DFT results

Cu2Rh4Ba3 [C2/m]
functional: DFT-r2SCAN
formation energy: -0.16 eV/atom

Mo5W [C2/m]
functional: DFT-r2SCAN
formation energy: 0.00 eV/atom

Cu5Ni4 [I4/mmm]
functional: DFT-r2SCAN
formation energy: 0.04 eV/atom

Bi3TlO4Br2 [Amm2]
functional: DFT-r2SCAN
formation energy: -1.23 eV/atom

PtPd2Se6 [C2/m]
functional: r²SCAN+rVV10
formation energy: -0.33 eV/atom

Pt2Ni5Co [C2/m]
functional: DFT-r2SCAN
formation energy: -0.07 eV/atom

C2H5LiS [P21/c]
functional: r²SCAN+rVV10
formation energy: -0.17 eV/atom

Ba5Se4Br [Immm]
functional: r²SCAN+rVV10
formation energy: -2.31 eV/atom

Na3O3N [I4cm]
functional: DFT-r2SCAN
formation energy: -1.11 eV/atom

Zn2Ti5 [C2/m]
functional: DFT-r2SCAN
formation energy: -0.11 eV/atom

YNiHf2N4 [Cmcm]
functional: DFT-r2SCAN
formation energy: -1.54 eV/atom

SnY5Te4 [I4/m]
functional: r²SCAN+rVV10
formation energy: -1.48 eV/atom

Ba2YAmO6 [Fm-3m]
functional: DFT-r2SCAN
formation energy: -3.19 eV/atom

FeWTa14 [Cmmm]
functional: DFT-r2SCAN
formation energy: 0.01 eV/atom

NpPtCsO6 [Imma]
functional: DFT-r2SCAN
formation energy: -1.91 eV/atom

Li4GdOsO6 [C2]
functional: DFT-r2SCAN
formation energy: -2.19 eV/atom

Ag5SrGe2 [Immm]
functional: DFT-r2SCAN
formation energy: -0.13 eV/atom

KYP2O7 [P21/c]
functional: DFT-r2SCAN
formation energy: -2.90 eV/atom

Li2VAsO7C [P21/m]
functional: DFT-r2SCAN
formation energy: -1.93 eV/atom

Ga3Pt4Ca2As [P-4m2]
functional: DFT-r2SCAN
formation energy: -0.91 eV/atom

Ag2GaSnSe4 [I-4]
functional: r²SCAN+rVV10
formation energy: -0.33 eV/atom

InPd4La2As3 [P-4m2]
functional: DFT-r2SCAN
formation energy: -0.97 eV/atom

InHfRu2 [P4/mmm]
functional: DFT-r2SCAN
formation energy: -0.49 eV/atom

Pd2La2Si3 [Cmcm]
functional: DFT-r2SCAN
formation energy: -0.89 eV/atom

RuV3Zr2 [P63/mmc]
functional: DFT-r2SCAN
formation energy: -0.27 eV/atom

Au3Ge [Pmm2]
functional: DFT-r2SCAN
formation energy: 0.15 eV/atom

InPtMg2 [P63/mmc]
functional: DFT-r2SCAN
formation energy: -0.61 eV/atom

C7H6BrCl [Pna21]
functional: r²SCAN+rVV10
formation energy: -0.06 eV/atom

Bi2Pd8Mn [Immm]
functional: DFT-r2SCAN
formation energy: -0.29 eV/atom

PdCa2F6 [Cmce]
functional: DFT-r2SCAN
formation energy: -3.29 eV/atom

Bi2TlCs3 [Ibam]
functional: r²SCAN+rVV10
formation energy: -0.45 eV/atom

CoNi14Al [Amm2]
functional: DFT-r2SCAN
formation energy: -0.07 eV/atom